10-cation-layer free-standing (0001) slab of hexagonal wurtzite AlN (P63mc), 3 each of F⁻ and H⁺ adsorbed on the positive and negative surfaces, respectively, per 2×2 cell of 33 Å² by r2SCAN+rVV10 (remark: not checked against measurements) → mean bond length in cation layer 1 (counted from the polarization's positive face) 1.855 Å, mean bond length in cation layer 2 (counted from the polarization's positive face) 1.892 Å, mean bond length in cation layer 3 (counted from the polarization's positive face) 1.890 Å, mean bond length in cation layer 4 (counted from the polarization's positive face) 1.890 Å, mean bond length in cation layer 5 (counted from the polarization's positive face) 1.890 Å, mean bond length in cation layer 6 (counted from the polarization's positive face) 1.889 Å
freestanding Hf0.5Zr0.5O2 membrane with (211) faces and 5 cation layers, derived from the antipolar orthorhombic Pbca polymorph, cations ordered in alternating Hf and Zr planes, 4 H2O added to each face of the 90 Å² surface cell, Miller indices for a 10.0 × 5.2 × 5.1 Å cell by r2SCAN+rVV10 (remark: not checked against measurements; sensitive to the arrangement of H) → mean bond length in cation layer 1 (counted from the face with the higher vacuum level) 2.142 Å, mean bond length in cation layer 2 (counted from the face with the higher vacuum level) 2.142 Å, mean bond length in cation layer 3 (counted from the face with the higher vacuum level) 2.141 Å, mean bond length in cation layer 4 (counted from the face with the higher vacuum level) 2.141 Å, mean bond length in cation layer 5 (counted from the face with the higher vacuum level) 2.142 Å
isolated TiO2(001) slab of 6 cation layers cleaved from bulk anatase (I41/amd), 2×2 slab model with a 57 Å² cross section, 8 H2O added to each of its two faces by r2SCAN+rVV10 (remark: not checked against measurements) → mean bond length in cation layer 1 (counted from the surface, mean of both faces) 1.940 Å, mean bond length in cation layer 2 (counted from the surface, mean of both faces) 1.948 Å, mean bond length in cation layer 3 (counted from the surface, mean of both faces) 1.945 Å
isolated slab with 6 metal-atom layers built from bulk P21/c ZrO2 in the (010) orientation, HCl uptake: 1 per 27 Å² per face by r2SCAN+rVV10 (remark: not checked against measurements) → mean bond length in cation layer 1 (counted from the surface, mean of both faces) 2.175 Å, mean bond length in cation layer 2 (counted from the surface, mean of both faces) 2.139 Å, mean bond length in cation layer 3 (counted from the surface, mean of both faces) 2.143 Å
unsupported 8-cation-layer HfO2 (110) slab cleaved from the tetragonal P42/nmc phase, indexed with a = 3.6 Å, b = 3.6 Å, c = 5.2 Å, coverage of 2 H2O per 26 Å² on each surface by r2SCAN+rVV10 (remark: not checked against measurements; it may have no barrier to the lower form; only metastable) → mean bond length in cation layer 1 (counted from the surface, mean of both faces) 2.184 Å, mean bond length in cation layer 2 (counted from the surface, mean of both faces) 2.121 Å, mean bond length in cation layer 3 (counted from the surface, mean of both faces) 2.150 Å, mean bond length in cation layer 4 (counted from the surface, mean of both faces) 2.142 Å
a free-standing (0001) film of 10 cation layers cut from wurtzite (P63mc) ZnO, bare by r2SCAN+rVV10 (remark: not checked against measurements; the relaxation didn't fully converge) → mean bond length in cation layer 1 (counted from the polarization's positive face) 1.923 Å, mean bond length in cation layer 2 (counted from the polarization's positive face) 1.964 Å, mean bond length in cation layer 3 (counted from the polarization's positive face) 1.959 Å, mean bond length in cation layer 4 (counted from the polarization's positive face) 1.958 Å, mean bond length in cation layer 5 (counted from the polarization's positive face) 1.960 Å, mean bond length in cation layer 6 (counted from the polarization's positive face) 1.960 Å
freestanding (101)-oriented rutile GeO2 (P42/mnm) film 6 cation layers thick, 2×1 slab model with a 46 Å² cross section, 1 H2O added to each of its two faces by r2SCAN+rVV10 (remark: not checked against measurements) → mean bond length in cation layer 1 (counted from the surface, mean of both faces) 1.857 Å, mean bond length in cation layer 2 (counted from the surface, mean of both faces) 1.887 Å, mean bond length in cation layer 3 (counted from the surface, mean of both faces) 1.888 Å
theta-Al2O3 (001) slab model (space group C2/m, 6 cation layers, no substrate), Miller indices referred to a 11.8 × 2.9 × 5.6 Å cell, under +2% biaxial strain, clean surfaces by r2SCAN+rVV10 (remark: not checked against measurements) → mean bond length in cation layer 1 (counted from the surface, mean of both faces) 1.762 Å, mean bond length in cation layer 2 (counted from the surface, mean of both faces) 1.802 Å, mean bond length in cation layer 3 (counted from the surface, mean of both faces) 1.860 Å